Simulation summary

monolayer SiGeSeTe adopting the SnS structure, with Si and Te located above Ge and Se, in a form with the polar displacement turned along the zigzag axis, on the polar form's lattice
functional: DFT-PBEsol
remark: not checked against measurements; the gap closes, so it's sensitive to the k-mesh
total-energy difference E − E(polar): 20.15 meV per 4-atom cell